First-principles data

Crystal & Symmetry & System & Theory & Mean radial displacement of the defect's first coordination shell (positive outward) [Å] & Maximum host-atom displacement [Å] \\
\hline
Ga4V2Hf & I4/mmm, tetragonal & neutral vanadium-on-hafnium antisite defect, 28 atoms per supercell & r2SCAN meta-GGA & -0.087 & 0.087 \\